bare (0001)-oriented cobalt surface, surface Co atom (bonded to H and 9 Co; level with the adsorbate-free surface's top heavy atom; one of 2 alike) beside reacted trisilylamine (split into H8NSi3 (on Co) and H (on Co)), adsorbate coverage of 1.19 per nm² by RPBE ΔSCF on r²SCAN+rVV10 geometries (remark: its lab check passed, but had no case like this; other products may be lower; about the mean of a spin-split line) → Co 2p3/2 chemical shift referenced to the substrate's own Co 2p3/2 line -0.15 eV
pristine CoSi$_2$(111) terminated by a complete Si–Co–Si triple layer, surface Co atom (bonded to 7 Si, and to N of the adsorbate; 0.6 Å below the adsorbate-free surface's top heavy atom) beside intact adsorbed N2O, adsorbate coverage of 0.91 per nm² by r²SCAN ΔSCF on r²SCAN+rVV10 geometries (remark: its lab check passed, but had no case like this; at best metastable, as a reacted form is lower) → Co 2p3/2 chemical shift referenced to the substrate's own Co 2p3/2 line 0.07 eV, Co 2p3/2 CLS in the initial-state approximation, relative to the substrate peak 0.16 eV, final-state relaxation term in BE(Co 2p3/2) − BE(substrate Co 2p3/2) -0.09 eV